DFT results

formula & space group & case & functional & remark & result \\
\hline
AuNiSn6 & C2/m & Pb_Sn (site 3 of 4), on 1 of 24 sublattice sites & OFR2 & doubtful & density of electronic states g(E) within roughly 0.4 eV on either side of the Fermi level 0.483 states/eV per atom \\
GeMo5Nb6 & C2/m & Vac_Nb^{0} (next to 1 Ge, 7 Mo and 6 Nb), 24-site supercell & r2SCAN & - & density of electronic states g(E) within roughly 0.4 eV on either side of the Fermi level 0.726 states/eV per atom \\
Ca2Pt7CuP3 & I-4m2 & neutral Ca vacancy, 26-atom cell & LDA & - & density of electronic states g(E) within roughly 0.4 eV on either side of the Fermi level 0.482 states/eV per atom \\
AlB2-type MnB2 & P6/mmm & Ge substituting for Mn, 1 in 8 & r2SCAN & not the ground state & density of electronic states g(E) within roughly 0.4 eV on either side of the Fermi level 0.356 states/eV per atom; spin polarisation near the Fermi level 47.97 %; maximum atom-resolved spin moment 3.534 μB \\
Cu2FeSnS4 & I-42m & Zn substituting for Cu, 1 in 8 & PBEsol & not the ground state; doubtful: the moment doesn't fit the electron count, so bands are partly filled on this k-mesh & density of electronic states g(E) within roughly 0.4 eV on either side of the Fermi level 0.395 states/eV per atom; spin polarisation near the Fermi level -49.96 %; cell spin magnetic moment 14.51 μB; maximum atom-resolved spin moment 2.874 μB \\
GeZr3 & P1 & Zr_Ge^{0}, 32-site supercell & PBEsol & - & density of electronic states g(E) within roughly 0.4 eV on either side of the Fermi level 0.986 states/eV per atom \\
Au2InMg3 & Pmc21 & Pb_In, on 1 of 4 sublattice sites & HSE06 & - & density of electronic states g(E) within roughly 0.4 eV on either side of the Fermi level 0.252 states/eV per atom \\
AlScZr & I4mm & Hf_Zr, on 1 of 9 sublattice sites & r²SCAN+SOC & - & density of electronic states g(E) within roughly 0.4 eV on either side of the Fermi level 0.759 states/eV per atom \\
Al3Rh2Ru & P4/mmm & Zn_Al (8-fold site), on 1 of 12 sublattice sites & LDA & - & density of electronic states g(E) within roughly 0.4 eV on either side of the Fermi level 0.360 states/eV per atom \\
CNTa2 & P-6m2 & N_i^{0}, 32-site supercell & vdW-DF-C09 & - & density of electronic states g(E) within roughly 0.4 eV on either side of the Fermi level 0.311 states/eV per atom \\
CrMo2N4V & P-6m2 & - & HSE06 & - & density of electronic states g(E) within roughly 0.4 eV on either side of the Fermi level 0.355 states/eV per atom \\
As3Ge3La10 & P-62m & Ga_Ge, on 1 of 6 sublattice sites & PBEsol & - & density of electronic states g(E) within roughly 0.4 eV on either side of the Fermi level 1.021 states/eV per atom \\
YPdZnGe2 & I-4m2 & Si substituting for Ge, 1 in 10 & BEEF-vdW & - & density of electronic states g(E) within roughly 0.4 eV on either side of the Fermi level 0.246 states/eV per atom \\
RuSn2 & I4/mcm & Ca_Sn, on 1 of 16 sublattice sites & LDA & - & density of electronic states g(E) within roughly 0.4 eV on either side of the Fermi level 0.666 states/eV per atom \\
AgCa2Ga6Sn & P-4m2 & Ga_i^{0}, 30-site supercell & HSE06 & - & density of electronic states g(E) within roughly 0.4 eV on either side of the Fermi level 0.275 states/eV per atom \\
HfNbTa & P3m1 & Zr_Nb, on 1 of 9 sublattice sites & PBEsol & - & density of electronic states g(E) within roughly 0.4 eV on either side of the Fermi level 1.261 states/eV per atom \\
Sc3Rh2Al & P4/mmm & neutral Rh vacancy, 24-atom cell & HSE06 & - & density of electronic states g(E) within roughly 0.4 eV on either side of the Fermi level 0.418 states/eV per atom \\
Co8Nb2TaW & P3m1 & Hf_Nb (next to 12 Co, 1 Nb and 3 W), on 1 of 6 sublattice sites & PBEsol & - & density of electronic states g(E) within roughly 0.4 eV on either side of the Fermi level 1.471 states/eV per atom \\
In6ScY & P4/mmm & Pb_In (next to 8 In and 4 Y), on 1 of 24 sublattice sites & r2SCAN & - & density of electronic states g(E) within roughly 0.4 eV on either side of the Fermi level 0.405 states/eV per atom \\
GeNiPd & P4/nmm & Mn_Ni, on 1 of 8 sublattice sites & r2SCAN & - & density of electronic states g(E) within roughly 0.4 eV on either side of the Fermi level 0.313 states/eV per atom; spin polarisation near the Fermi level -33.36 %; cell spin magnetic moment 2.796 μB; maximum atom-resolved spin moment 3.216 μB \\
Cu2O5Ru & C2/m & - & r²SCAN+D3(BJ) & - & density of electronic states g(E) within roughly 0.4 eV on either side of the Fermi level 0.556 states/eV per atom \\
C6Hf2W3Zr & C2/m & - & r²SCAN+SOC & - & density of electronic states g(E) within roughly 0.4 eV on either side of the Fermi level 0.271 states/eV per atom \\
Ga2OSc6 & Fm-3m & Vac_Sc^{0}, 36-site supercell & HISS & - & density of electronic states g(E) within roughly 0.4 eV on either side of the Fermi level 0.761 states/eV per atom \\
Al2FeMnRh2Ti2 & P-4m2 & Vac_Rh^{0} (site 1 of 2), 32-site supercell & r2SCAN & doubtful & density of electronic states g(E) within roughly 0.4 eV on either side of the Fermi level 0.522 states/eV per atom; spin polarisation near the Fermi level -36.03 %; cell spin magnetic moment 8.032 μB; maximum atom-resolved spin moment 2.648 μB \\
NO5V2W & Cm & middle one of the dopant pairs & r2SCAN & - & density of electronic states g(E) within roughly 0.4 eV on either side of the Fermi level 0.218 states/eV per atom; spin polarisation near the Fermi level 98.67 %; cell spin magnetic moment 6 μB; maximum atom-resolved spin moment 1.547 μB \\
Pt3Ti5 & P63/mcm & Vac_Ti^{0} (8-fold site), 32-site supercell & HSEsol & - & density of electronic states g(E) within roughly 0.4 eV on either side of the Fermi level 0.587 states/eV per atom \\
Hf4NiGe & I422 & neutral Hf-on-Ni antisite, 24-atom cell & SCAN+rVV10 & - & density of electronic states g(E) within roughly 0.4 eV on either side of the Fermi level 0.979 states/eV per atom \\
Bi2Sc3Se & C2/m & - & r2SCAN & - & density of electronic states g(E) within roughly 0.4 eV on either side of the Fermi level 0.444 states/eV per atom \\
In2IrZn & P63/mmc & Ir_In^{0}, 32-site supercell & LDA & - & density of electronic states g(E) within roughly 0.4 eV on either side of the Fermi level 0.339 states/eV per atom \\
Ir (iridium) & I4/mmm & Nb_Ir, on 1 of 36 sublattice sites & r2SCAN & - & density of electronic states g(E) within roughly 0.4 eV on either side of the Fermi level 0.879 states/eV per atom \\
BaRh6Ge4 & P-6m2 & neutral Rh-on-Ge antisite (9-fold site), 33-atom cell & HSE06 & - & density of electronic states g(E) within roughly 0.4 eV on either side of the Fermi level 0.464 states/eV per atom \\
As4AuCa2Pd3 & P-4m2 & Vac_As^{0} (site 3 of 3), 40-site supercell & LDA & - & density of electronic states g(E) within roughly 0.4 eV on either side of the Fermi level 0.431 states/eV per atom \\